First-principles data

Task: estimate the RPBE//rev-vdW-DF2 result for the surface reaction Ir(CH2CHCH2)(CO)3* + O* ⟶ Ir(CO)3* + CH2CH(CH2)O* on the Ir(100) slab (remark: no saddle was found on the path).
Answer: proposed-path barrier height with the reactants adsorbed far apart as the zero of energy 2.26 eV

Q: What does rev-vdW-DF2 give for an ordered monolayer of the aminosilane C22H49NSi (O-H* + R-SiMe2(NMe2) → O-SiMe2R* + HNMe2, R = octadecyl) on hydroxylated α-Al2O3(1-102), with 4.1 terminal OH and 4.1 bridging OH per nm² (2.05 molecules per nm², 1 per cell) (remark: this kind of calculation missed its lab check)?
A: The height of the monolayer's topmost atom above that of the uncoated surface, excluding hydrogen atoms is 10.7 Å.